First-principles data

Crystal  System  Theory  Remark  Energy relative to the bulk rock salt (Fm-3m) phase and free H2O at 0 K [meV per cation]
freestanding (100)-oriented film of rocksalt MgO (Fm-3m, 8 cation layers thick)  2×2 slab model with a 35 Å² cross section, 5 H2O added to each of its two faces  r²SCAN+rVV10  not checked against measurements  -138.4